DFT results

triclinic C10H12As2O8S2 (space group P-1) | HSE06+D3(BJ) (remark: doubtful: the cell isn't fully relaxed) | calculated smallest direct gap 1.979 eV | hole mass (harmonic mean over directions) 1.986 m_e
orthorhombic Co1 Mo2 Nb3 (space group Cmmm) | r²SCAN | density of states within about 0.4 eV of the Fermi level 0.696 states/eV per atom | spin polarisation near the Fermi level 17.83 % | largest spin moment on one atom 1.548 μB
MgSc2N (space group P63/mmc) | vdW-DF (remark: doubtful: it includes the strain energy of another functional's geometry) | formation energy -1.1 eV per atom
orthorhombic Cu1 Pd2 Zr3 (space group Cmmm) | GGA-PBEsol | density of states within about 0.2 eV of the Fermi level 1.036 states/eV per atom
orthorhombic Co2 Ni1 Pt2 (space group Imm2) | GGA-PBEsol | volume 12 Å³ per atom
trigonal Ba2 Ni1 Si2 Zn3 (space group P3m1) | GGA-PBEsol (remark: without LO-TO splitting) | highest zone-center phonon frequency 310 cm⁻¹
tetragonal CO2 (carbon dioxide) (space group P42/mnm), relaxed from P41212 | B1WC (remark: doubtful: it includes the strain energy of another functional's geometry) | energy relative to the P42/mnm structure -0.36 meV/atom
monoclinic Al9 Nb1 Ti2 (space group C2/m), +2% (001) biaxial strain | r²SCAN | volume 16 Å³ per atom